Simulation summary

Q: What does PET-OMAD-S+D3(BJ) (machine-learned potential) give for trigonal HfZr2S2Se4 (space group P3m1, No. 156) ((0001)-plane biaxial strain: -1.5%)?
A: The lowest Γ-point phonon frequency excluding acoustic modes (imaginary reported as negative) is 31.54 cm^-1.

Task: estimate the HISS result for hexagonal Sc2Sn (space group P6_3/mmc, No. 194).
Answer: calculated band-gap energy 0.00 eV

Q: What does DFT-r2SCAN give for Ag2PbSiS2Se2 (space group Fmm2)?
A: The reciprocal of the direction-averaged inverse hole effective mass is 0.615 m_0.

Task: estimate the r2SCAN+D3(BJ)-ATM result for monoclinic LaYPd2O5 (space group Pm, No. 6).
Answer: ω_max(Γ) of the simulation cell 608.4 cm^-1 and mixing energy relative to La2Pd2O5 and Y2Pd2O5 in the P42/m structure 9.407 meV per atom